Computed values

Mg2PtZn3 (R-3m) | r2SCAN | EFG V_zz (Mg) 0.34 ×10²¹ V/m² | η_Q(Mg) 0.01 | magnitude of the Mg quadrupole coupling constant 1.64 MHz | highest ν_NQR(Mg) 0.493 MHz | EFG V_zz (Zn) -7.44 ×10²¹ V/m² | η_Q(Zn) 0.28
orthorhombic CuGa2Sr3 (Pnma) | r2SCAN | EFG V_zz (Cu) 5.44 ×10²¹ V/m² | η_Q(Cu) 0.70 | magnitude of the Cu quadrupole coupling constant 28.9 MHz | highest ν_NQR(Cu) 15.6 MHz
VCrB3 (Cmcm) | r2SCAN | EFG V_zz (V) 1.58 ×10²¹ V/m² | η_Q(V) 0.21 | magnitude of the V quadrupole coupling constant 1.98 MHz | highest ν_NQR(V) 0.423 MHz | EFG V_zz (Cr) -1.87 ×10²¹ V/m² | η_Q(Cr) 0.60
trigonal CrCmTeO6 (P-31c) | r2SCAN+U | EFG V_zz (Cr) 0.98 ×10²¹ V/m² | η_Q(Cr) 0.00 | magnitude of the Cr quadrupole coupling constant 3.56 MHz | highest ν_NQR(Cr) 1.78 MHz | EFG V_zz (Te) 3.01 ×10²¹ V/m² | η_Q(Te) 0.00
C14H15N5S (P-1) | r2SCAN+rVV10 | EFG V_zz (S) 14.1 ×10²¹ V/m² | η_Q(S) 0.76 | magnitude of the S quadrupole coupling constant 23.7 MHz | highest ν_NQR(S) 12.9 MHz
monoclinic Bi3CaS6 (P2_1/m) | r2SCAN+rVV10 | EFG V_zz (Ca) 0.64 ×10²¹ V/m² | η_Q(Ca) 0.80 | magnitude of the Ca quadrupole coupling constant 0.629 MHz | highest ν_NQR(Ca) 0.126 MHz
monoclinic BiCl6Cs2Tl (P2_1/c) | r2SCAN+rVV10 | EFG V_zz (Cs) 2.53 ×10²¹ V/m² | η_Q(Cs) 0.96 | magnitude of the Cs quadrupole coupling constant 0.210 MHz | highest ν_NQR(Cs) 0.040 MHz | EFG V_zz (Tl) 2.86 ×10²¹ V/m² | η_Q(Tl) 0.38
orthorhombic Hf4N2Ni (Cmcm) | r2SCAN | EFG V_zz (Ni) 4.37 ×10²¹ V/m² | η_Q(Ni) 0.73 | magnitude of the Ni quadrupole coupling constant 17.1 MHz | highest ν_NQR(Ni) 9.29 MHz | EFG V_zz (N) 0.32 ×10²¹ V/m² | η_Q(N) 0.99
tetragonal BrF2IPb2 (P4mm) | r2SCAN+rVV10 | EFG V_zz (I) -2.67 ×10²¹ V/m² | η_Q(I) 0.00 | magnitude of the I quadrupole coupling constant 44.4 MHz | highest ν_NQR(I) 13.3 MHz | EFG V_zz (Br) -11.2 ×10²¹ V/m² | η_Q(Br) 0.00
orthorhombic Ag2Au5Ga (Pbam) | r2SCAN | EFG V_zz (Ag) 1.04 ×10²¹ V/m² | η_Q(Ag) 0.88 | EFG V_zz (Ga) 3.29 ×10²¹ V/m² | η_Q(Ga) 0.16 | magnitude of the Ga quadrupole coupling constant 13.6 MHz | highest ν_NQR(Ga) 6.84 MHz
Mg3MoN3 (Cmcm) | r2SCAN | EFG V_zz (Mo) -28.0 ×10²¹ V/m² | η_Q(Mo) 0.43 | magnitude of the Mo quadrupole coupling constant 14.9 MHz | highest ν_NQR(Mo) 4.32 MHz
hexagonal AgCa3In3Sn2 (P-62m) | r2SCAN | EFG V_zz (In) -7.33 ×10²¹ V/m² | η_Q(In) 0.04 | magnitude of the In quadrupole coupling constant 137 MHz | highest ν_NQR(In) 22.8 MHz | EFG V_zz (Sn) -21.2 ×10²¹ V/m² | η_Q(Sn) 0.00
trigonal CuF6InNi (P-31c) | r2SCAN+U | EFG V_zz (F) -8.75 ×10²¹ V/m² | η_Q(F) 0.27
triclinic NaClO4·2H2O (P-1) | r2SCAN+rVV10 | EFG V_zz (Na) -0.53 ×10²¹ V/m² | η_Q(Na) 0.82 | magnitude of the Na quadrupole coupling constant 1.34 MHz | highest ν_NQR(Na) 0.739 MHz | EFG V_zz (Cl) 0.62 ×10²¹ V/m² | η_Q(Cl) 0.76
KLiMn(CO3)(PO4) (P21) | r2SCAN+U | EFG V_zz (C) 2.99 ×10²¹ V/m² | η_Q(C) 0.39 | EFG V_zz (P) -1.98 ×10²¹ V/m² | η_Q(P) 0.30
Na2BaTiO4 (I-42m) | r2SCAN | EFG V_zz (Na) 2.59 ×10²¹ V/m² | η_Q(Na) 0.00 | magnitude of the Na quadrupole coupling constant 6.51 MHz | highest ν_NQR(Na) 3.25 MHz | EFG V_zz (Ba) -4.94 ×10²¹ V/m² | η_Q(Ba) 0.00
rhombohedral NbRh3Y2 (R-3m) | r2SCAN | EFG V_zz (Rh) 10.4 ×10²¹ V/m² | η_Q(Rh) 0.12
trigonal Br2Cl6Ga2Mg (P-3) | r2SCAN+rVV10 | EFG V_zz (Cl) 16.7 ×10²¹ V/m² | η_Q(Cl) 0.39 | magnitude of the Cl quadrupole coupling constant 33.0 MHz | highest ν_NQR(Cl) 16.9 MHz
La2Sc2O (P4/mmm) | r2SCAN | EFG V_zz (La) -12.4 ×10²¹ V/m² | η_Q(La) 0.58 | magnitude of the La quadrupole coupling constant 61.9 MHz | highest ν_NQR(La) 12.8 MHz | EFG V_zz (O) -2.45 ×10²¹ V/m² | η_Q(O) 0.00
TlBi5S8 (Cm) | r2SCAN+rVV10 | EFG V_zz (Tl) -9.31 ×10²¹ V/m² | η_Q(Tl) 0.76
alpha-AgAlO2 | r2SCAN | EFG V_zz (O) 3.90 ×10²¹ V/m² | η_Q(O) 0.00 | magnitude of the O quadrupole coupling constant 2.41 MHz | highest ν_NQR(O) 0.724 MHz
CaZnGa (P63/mmc) | r2SCAN | EFG V_zz (Zn) 10.3 ×10²¹ V/m² | η_Q(Zn) 0.00 | magnitude of the Zn quadrupole coupling constant 30.3 MHz | highest ν_NQR(Zn) 9.08 MHz | EFG V_zz (Ga) 10.5 ×10²¹ V/m² | η_Q(Ga) 0.00
orthorhombic CoIO8Sc2 (Cmmm) | r2SCAN | EFG V_zz (Co) 3.69 ×10²¹ V/m² | η_Q(Co) 0.94 | magnitude of the Co quadrupole coupling constant 37.5 MHz | highest ν_NQR(Co) 7.27 MHz | EFG V_zz (Sc) 2.59 ×10²¹ V/m² | η_Q(Sc) 0.71
tetragonal As4Ca2NiPd3 (P-4m2) | r2SCAN | EFG V_zz (Ca) 0.60 ×10²¹ V/m² | η_Q(Ca) 0.03 | magnitude of the Ca quadrupole coupling constant 0.595 MHz | highest ν_NQR(Ca) 0.128 MHz | EFG V_zz (Ni) -0.29 ×10²¹ V/m² | η_Q(Ni) 0.00
tetragonal GeO4V (I-4) | r2SCAN+U | EFG V_zz (Ge) 0.063 ×10²¹ V/m² | η_Q(Ge) 0.00 | magnitude of the Ge quadrupole coupling constant 0.298 MHz | highest ν_NQR(Ge) 0.050 MHz | EFG V_zz (V) 7.78 ×10²¹ V/m² | η_Q(V) 0.00
orthorhombic Co2Ge3Mo (Pmc2_1) | r2SCAN | EFG V_zz (Mo) 3.73 ×10²¹ V/m² | η_Q(Mo) 0.01 | magnitude of the Mo quadrupole coupling constant 1.98 MHz | highest ν_NQR(Mo) 0.595 MHz
LaRhTe (P63/mmc) | r2SCAN | EFG V_zz (Te) -14.4 ×10²¹ V/m² | η_Q(Te) 0.00
orthorhombic As4K6NbTl (Pnma) | r2SCAN+rVV10 | EFG V_zz (Nb) -0.95 ×10²¹ V/m² | η_Q(Nb) 0.66 | magnitude of the Nb quadrupole coupling constant 7.34 MHz | highest ν_NQR(Nb) 1.18 MHz | EFG V_zz (Tl) 32.7 ×10²¹ V/m² | η_Q(Tl) 0.33
YScTe2 (P-3m1) | r2SCAN+rVV10 | EFG V_zz (Y) -5.42 ×10²¹ V/m² | η_Q(Y) 0.00 | EFG V_zz (Sc) -2.88 ×10²¹ V/m² | η_Q(Sc) 0.00 | magnitude of the Sc quadrupole coupling constant 15.3 MHz | highest ν_NQR(Sc) 3.29 MHz
orthorhombic Bi2In2La5 (Cmce) | r2SCAN+rVV10 | EFG V_zz (In) 8.89 ×10²¹ V/m² | η_Q(In) 0.01 | magnitude of the In quadrupole coupling constant 166 MHz | highest ν_NQR(In) 27.6 MHz | EFG V_zz (Bi) 9.79 ×10²¹ V/m² | η_Q(Bi) 0.65
K3Er3SnS8 (R-3m) | r2SCAN+rVV10 | EFG V_zz (K) -2.26 ×10²¹ V/m² | η_Q(K) 0.31 | magnitude of the K quadrupole coupling constant 3.29 MHz | highest ν_NQR(K) 1.67 MHz | EFG V_zz (Sn) -0.84 ×10²¹ V/m² | η_Q(Sn) 0.00
trigonal Cd2EuSb2 (P-3m1) | r2SCAN+rVV10 | EFG V_zz (Eu) 1.68 ×10²¹ V/m² | η_Q(Eu) 0.00 | magnitude of the Eu quadrupole coupling constant 36.7 MHz | highest ν_NQR(Eu) 11.0 MHz | EFG V_zz (Cd) 0.87 ×10²¹ V/m² | η_Q(Cd) 0.00